transition-state theory with Eckart tunneling on r2SCAN-D4//ωB97X-D3(BJ) run on gas-phase ligand exchange Cu(iPr-amd) + Al(CH3)3 → Cu(CH3) + Al(iPr-amd)(CH3)2, iPr-amd: N,N'-diisopropylacetamidinate (remark: not checked against measurements; in ωB97M-V at 300 °C it's limited by collisions, so only an upper bound; overstated, as the saddle lies below the reactants) finished: log10 rate constant (cm3 molecule-1 s-1, 100 °C, high-P limit) = -9.5, log10 rate constant (cm3 molecule-1 s-1, 200 °C, high-P limit) = -9.5, log10 rate constant (cm3 molecule-1 s-1, 300 °C, high-P limit) = -9.4, log10 rate constant (cm3 molecule-1 s-1, 400 °C, high-P limit) = -9.4
transition-state theory with Eckart tunneling on PBE0-D3(BJ)//ωB97X-D3(BJ) run on gas-phase addition reaction of MoO2Cl2 with Si2H6 giving MoO(SiH3O)(SiH3)Cl2 (remark: not checked against measurements; may be far slower at low pressure) finished: log10 rate constant (cm3 molecule-1 s-1, 100 °C, high-P limit) = -31.8, log10 rate constant (cm3 molecule-1 s-1, 200 °C, high-P limit) = -28.2, log10 rate constant (cm3 molecule-1 s-1, 300 °C, high-P limit) = -25.9, log10 rate constant (cm3 molecule-1 s-1, 400 °C, high-P limit) = -24.2
transition-state theory with Eckart tunneling on PBE0-D3(BJ)//ωB97X-D3(BJ) run on oxidative addition reaction RhH(CO)3 + HI → RhH2I(CO)3 in the gas phase (remark: the same calculation in ωB97M-V missed its lab check on rates; part of the path wasn't followed, so the barrier may be higher; overstated, as the saddle lies below the reactants; may be far slower at low pressure) finished: log10 rate constant (cm3 molecule-1 s-1, 100 °C, high-P limit) = -10.5, log10 rate constant (cm3 molecule-1 s-1, 200 °C, high-P limit) = -11.1, log10 rate constant (cm3 molecule-1 s-1, 300 °C, high-P limit) = -11.4, log10 rate constant (cm3 molecule-1 s-1, 400 °C, high-P limit) = -11.7
transition-state theory with Eckart tunneling on r2SCAN-D4//ωB97X-D3(BJ) run on gas-phase reaction MoO2Br2 + SiF(OSiH3)3 → MoO2BrF + SiBr(OSiH3)3, second reactant: a molecular model of a fluoride; surface modeled: silica (remark: not checked against measurements) finished: log10 rate constant (cm3 molecule-1 s-1, 100 °C, high-P limit) = -33.0, log10 rate constant (cm3 molecule-1 s-1, 200 °C, high-P limit) = -29.6, log10 rate constant (cm3 molecule-1 s-1, 300 °C, high-P limit) = -27.3, log10 rate constant (cm3 molecule-1 s-1, 400 °C, high-P limit) = -25.7
transition-state theory with Eckart tunneling on PBE0-D3(BJ)//ωB97X-D3(BJ) run on gas-phase reaction MoOCl4 + SiF(OH)(OSiH3)2 → MoO(OSiF(OSiH3)2)Cl3 + HCl, second reactant: a molecular model of a silanol beside a fluoride; surface modeled: silica (remark: not checked against measurements) finished: log10 rate constant (cm3 molecule-1 s-1, 100 °C, high-P limit) = -18.3, log10 rate constant (cm3 molecule-1 s-1, 200 °C, high-P limit) = -18.0, log10 rate constant (cm3 molecule-1 s-1, 300 °C, high-P limit) = -17.8, log10 rate constant (cm3 molecule-1 s-1, 400 °C, high-P limit) = -17.6
transition-state theory with Eckart tunneling on ωB97M-V//ωB97X-D3(BJ) run on gas-phase formation of Ta(SiH3)Br4 and HBr from TaBr5 and SiH4 by silylation (remark: not checked against measurements) finished: log10 rate constant (cm3 molecule-1 s-1, 100 °C, high-P limit) = -31.4, log10 rate constant (cm3 molecule-1 s-1, 200 °C, high-P limit) = -27.4, log10 rate constant (cm3 molecule-1 s-1, 300 °C, high-P limit) = -24.7, log10 rate constant (cm3 molecule-1 s-1, 400 °C, high-P limit) = -22.8
transition-state theory with Eckart tunneling on ωB97M-V//ωB97X-D3(BJ) run on gas-phase protolysis Ru(C2H5)Cp(CO)2 + CH3CH(CH3)OH → Ru(CH3CH(CH3)O)Cp(CO)2 + C2H6 (remark: this method missed its lab check on rates) finished: log10 rate constant (cm3 molecule-1 s-1, 100 °C, high-P limit) = -45.5, log10 rate constant (cm3 molecule-1 s-1, 200 °C, high-P limit) = -39.3, log10 rate constant (cm3 molecule-1 s-1, 300 °C, high-P limit) = -35.2, log10 rate constant (cm3 molecule-1 s-1, 400 °C, high-P limit) = -32.4
transition-state theory with Eckart tunneling on PW6B95-D3(BJ)//ωB97X-D3(BJ) run on gas-phase protolysis MoOCl4 + HN(CH3)2 → MoO(N(CH3)2)Cl3 + HCl (remark: the same calculation in ωB97M-V missed its lab check on rates) finished: log10 rate constant (cm3 molecule-1 s-1, 100 °C, high-P limit) = -18.6, log10 rate constant (cm3 molecule-1 s-1, 200 °C, high-P limit) = -17.8, log10 rate constant (cm3 molecule-1 s-1, 300 °C, high-P limit) = -17.2, log10 rate constant (cm3 molecule-1 s-1, 400 °C, high-P limit) = -16.7
transition-state theory with Eckart tunneling on PW6B95-D3(BJ)//ωB97X-D3(BJ) run on gas-phase formation of CH3B(CH3)SiH3 and SiH3CH3 from B(CH3)3 and Si2H6 by silylation (remark: not checked against measurements) finished: log10 rate constant (cm3 molecule-1 s-1, 100 °C, high-P limit) = -37.5, log10 rate constant (cm3 molecule-1 s-1, 200 °C, high-P limit) = -32.7, log10 rate constant (cm3 molecule-1 s-1, 300 °C, high-P limit) = -29.6, log10 rate constant (cm3 molecule-1 s-1, 400 °C, high-P limit) = -27.4
transition-state theory with Eckart tunneling on PW6B95-D3(BJ)//ωB97X-D3(BJ) run on gas-phase ligand-exchange reaction MoO2I2 + SiH2Cl2 → MoO2ClI + SiH2ClI (remark: not checked against measurements) finished: log10 rate constant (cm3 molecule-1 s-1, 100 °C, high-P limit) = -29.4, log10 rate constant (cm3 molecule-1 s-1, 200 °C, high-P limit) = -26.4, log10 rate constant (cm3 molecule-1 s-1, 300 °C, high-P limit) = -24.4, log10 rate constant (cm3 molecule-1 s-1, 400 °C, high-P limit) = -22.9
transition-state theory with Eckart tunneling on r2SCAN-D4//ωB97X-D3(BJ) run on the gas-phase oxidative addition CuI + SiH2Cl2 → Cu(SiH2Cl)ClI (remark: the same calculation in ωB97M-V missed its lab check on rates; needs a change of spin, so may be far slower; may be far slower at low pressure; a path in another spin may be far faster) finished: log10(k∞/cm³ molecule⁻¹ s⁻¹) at 100 °C on the triplet surface = -31.3, log10(k∞/cm³ molecule⁻¹ s⁻¹) at 200 °C on the triplet surface = -27.4, log10(k∞/cm³ molecule⁻¹ s⁻¹) at 300 °C on the triplet surface = -24.8, log10(k∞/cm³ molecule⁻¹ s⁻¹) at 400 °C on the triplet surface = -23.0
transition-state theory with Eckart tunneling on r2SCAN-D4//ωB97X-D3(BJ) run on gas-phase reaction HfCpCl3 + SiF(OSiH3)3 → HfCpCl2F + SiCl(OSiH3)3, second reactant: a molecular model of a fluoride; surface modeled: silica (remark: not checked against measurements; another of the model's groups binds in the highest saddle, which may lie too low) finished: log10 rate constant (cm3 molecule-1 s-1, 100 °C, high-P limit) = -27.4, log10 rate constant (cm3 molecule-1 s-1, 200 °C, high-P limit) = -25.4, log10 rate constant (cm3 molecule-1 s-1, 300 °C, high-P limit) = -24.1, log10 rate constant (cm3 molecule-1 s-1, 400 °C, high-P limit) = -23.1
transition-state theory with Eckart tunneling on ωB97M-V//ωB97X-D3(BJ) run on the gas-phase ligand exchange MoH2Cp2 + Al(CH3)3 → MoH(CH3)Cp2 + AlH(CH3)2 (remark: not checked against measurements) finished: log10 rate constant (cm3 molecule-1 s-1, 100 °C, high-P limit) = -36.1, log10 rate constant (cm3 molecule-1 s-1, 200 °C, high-P limit) = -31.7, log10 rate constant (cm3 molecule-1 s-1, 300 °C, high-P limit) = -28.9, log10 rate constant (cm3 molecule-1 s-1, 400 °C, high-P limit) = -26.8
transition-state theory with Eckart tunneling on r2SCAN-D4//ωB97X-D3(BJ) run on gas-phase protolysis Ni(tmeda)Cl2 + HI → Ni(tmeda)ClI + HCl, tmeda: tetramethylethylenediamine (remark: the same calculation in ωB97M-V missed its lab check on rates) finished: log10 rate constant (cm3 molecule-1 s-1, 100 °C, high-P limit) = -11.3, log10 rate constant (cm3 molecule-1 s-1, 200 °C, high-P limit) = -11.9, log10 rate constant (cm3 molecule-1 s-1, 300 °C, high-P limit) = -12.2, log10 rate constant (cm3 molecule-1 s-1, 400 °C, high-P limit) = -12.4
transition-state theory with Eckart tunneling on PW6B95-D3(BJ)//ωB97X-D3(BJ) run on gas-phase ligand-exchange reaction Ga(C2H5)3 + Si2H6 → GaH(C2H5)2 + CH3CH2SiH2SiH3 (remark: not checked against measurements) finished: log10 rate constant (cm3 molecule-1 s-1, 100 °C, high-P limit) = -28.8, log10 rate constant (cm3 molecule-1 s-1, 200 °C, high-P limit) = -25.9, log10 rate constant (cm3 molecule-1 s-1, 300 °C, high-P limit) = -24.0, log10 rate constant (cm3 molecule-1 s-1, 400 °C, high-P limit) = -22.7
transition-state theory with Eckart tunneling on PBE0-D3(BJ)//ωB97X-D3(BJ) run on oxidative addition reaction Rh(CH2CHCH2)(CO)2 + NH3 → RhH(CH2CHCH2)(NH2)(CO)2 in the gas phase (remark: the same calculation in ωB97M-V missed its lab check on rates; may be far slower at low pressure) finished: log10 rate constant (cm3 molecule-1 s-1, 100 °C, high-P limit) = -37.4, log10 rate constant (cm3 molecule-1 s-1, 200 °C, high-P limit) = -32.3, log10 rate constant (cm3 molecule-1 s-1, 300 °C, high-P limit) = -29.0, log10 rate constant (cm3 molecule-1 s-1, 400 °C, high-P limit) = -26.6
transition-state theory with Eckart tunneling on PW6B95-D3(BJ)//ωB97X-D3(BJ) run on the gas-phase oxidative addition RhCl(PF3) + SiH2Cl2 → Rh(SiH2Cl)Cl2(PF3) (remark: the same calculation in ωB97M-V missed its lab check on rates; in ωB97M-V at 300 °C it's limited by collisions, so only an upper bound; needs a change of spin, so may be far slower; overstated, as the saddle lies below the reactants; may be far slower at low pressure) finished: base-10 logarithm of the bimolecular rate constant in cm³ molecule⁻¹ s⁻¹ for the singlet path at 100 °C in the high-pressure limit = -9.6, base-10 logarithm of the bimolecular rate constant in cm³ molecule⁻¹ s⁻¹ for the singlet path at 200 °C in the high-pressure limit = -9.5, base-10 logarithm of the bimolecular rate constant in cm³ molecule⁻¹ s⁻¹ for the singlet path at 300 °C in the high-pressure limit = -9.5, base-10 logarithm of the bimolecular rate constant in cm³ molecule⁻¹ s⁻¹ for the singlet path at 400 °C in the high-pressure limit = -9.6
transition-state theory with Eckart tunneling on ωB97M-V//ωB97X-D3(BJ) run on gas-phase ligand-exchange reaction MoCl5 + Si2H6 → MoHCl4 + SiH3SiH2Cl (remark: not checked against measurements) finished: log10 rate constant (cm3 molecule-1 s-1, 100 °C, high-P limit) = -21.6, log10 rate constant (cm3 molecule-1 s-1, 200 °C, high-P limit) = -20.2, log10 rate constant (cm3 molecule-1 s-1, 300 °C, high-P limit) = -19.2, log10 rate constant (cm3 molecule-1 s-1, 400 °C, high-P limit) = -18.5
transition-state theory with Eckart tunneling on ωB97M-V//ωB97X-D3(BJ) run on the gas-phase oxidative addition Ru(C2H5)Cp(CO) + HCl → RuH(C2H5)CpCl(CO) (remark: this method missed its lab check on rates; may be far slower at low pressure) finished: log10 rate constant (cm3 molecule-1 s-1, 100 °C, high-P limit) = -16.7, log10 rate constant (cm3 molecule-1 s-1, 200 °C, high-P limit) = -15.8, log10 rate constant (cm3 molecule-1 s-1, 300 °C, high-P limit) = -15.1, log10 rate constant (cm3 molecule-1 s-1, 400 °C, high-P limit) = -14.7
transition-state theory with Eckart tunneling on r2SCAN-D4//ωB97X-D3(BJ) run on gas-phase reaction CH3CH2OH + cyclo[OSiH2OSiH2OSiH2OSiH2] → CH3CH2OSiH2OSiH2OSiH2OSiH2OH, second reactant: a molecular model of a siloxane ring of four Si; surface modeled: silica (remark: not checked against measurements) finished: log10 rate constant (cm3 molecule-1 s-1, 100 °C, high-P limit) = -26.7, log10 rate constant (cm3 molecule-1 s-1, 200 °C, high-P limit) = -24.3, log10 rate constant (cm3 molecule-1 s-1, 300 °C, high-P limit) = -22.6, log10 rate constant (cm3 molecule-1 s-1, 400 °C, high-P limit) = -21.5
transition-state theory with Eckart tunneling on r2SCAN-D4//ωB97X-D3(BJ) run on the gas-phase ligand exchange SiH3N(CH3)2 + AlI3 → SiH2IN(CH3)2 + AlHI2 (remark: not checked against measurements; the pair may be trapped as a complex) finished: log10 rate constant (cm3 molecule-1 s-1, 100 °C, high-P limit) = -18.5, log10 rate constant (cm3 molecule-1 s-1, 200 °C, high-P limit) = -17.9, log10 rate constant (cm3 molecule-1 s-1, 300 °C, high-P limit) = -17.5, log10 rate constant (cm3 molecule-1 s-1, 400 °C, high-P limit) = -17.2
transition-state theory with Eckart tunneling on r2SCAN-D4//ωB97X-D3(BJ) run on the gas-phase abstraction Ir(MeCp)(chd) + NH2 → Ir(cyclo[C(CH2)CHCHCHCH])(chd) + NH3, chd: 1,3-cyclohexadiene (remark: not checked against measurements) finished: log10 rate constant (cm3 molecule-1 s-1, 100 °C, high-P limit) = -14.2, log10 rate constant (cm3 molecule-1 s-1, 200 °C, high-P limit) = -14.1, log10 rate constant (cm3 molecule-1 s-1, 300 °C, high-P limit) = -14.0, log10 rate constant (cm3 molecule-1 s-1, 400 °C, high-P limit) = -13.9
transition-state theory with Eckart tunneling on r2SCAN-D4//ωB97X-D3(BJ) run on gas-phase ligand-exchange reaction VCl4 + Al(CH3)3 → V(CH3)Cl3 + Al(CH3)2Cl (remark: not checked against measurements; part of the path wasn't followed, so the barrier may be higher; overstated, as the saddle lies below the reactants) finished: log10 rate constant (cm3 molecule-1 s-1, 100 °C, high-P limit) = -13.1, log10 rate constant (cm3 molecule-1 s-1, 200 °C, high-P limit) = -13.5, log10 rate constant (cm3 molecule-1 s-1, 300 °C, high-P limit) = -13.7, log10 rate constant (cm3 molecule-1 s-1, 400 °C, high-P limit) = -13.8
transition-state theory with Eckart tunneling on r2SCAN-D4//ωB97X-D3(BJ) run on gas-phase ligand exchange Rh(CH2CHCHCH2)Cp + AlCl3 → Rh(CH2CHCHCH2)Cl + AlCpCl2 (remark: not checked against measurements; in ωB97M-V at 300 °C it's limited by the products' separation, so only an upper bound; overstated, as the saddle lies below the reactants) finished: log10 rate constant (cm3 molecule-1 s-1, 100 °C, high-P limit) = -27.7, log10 rate constant (cm3 molecule-1 s-1, 200 °C, high-P limit) = -23.5, log10 rate constant (cm3 molecule-1 s-1, 300 °C, high-P limit) = -20.8, log10 rate constant (cm3 molecule-1 s-1, 400 °C, high-P limit) = -18.9